Simulation summary

Q: What does PBEsol give for lithium cuprate (space group #15) (uniaxial strain ∥ [100]: -1.5%, transverse dimensions constant)?
A: The calculated VBM–CBM gap is 0.00 eV.

Task: estimate the HSE06@PBE result for NaGaSi2O6 (space group C2/c) (+1.5% uniaxial strain along [100]).
Answer: calculated direct gap Eg,dir 5.921 eV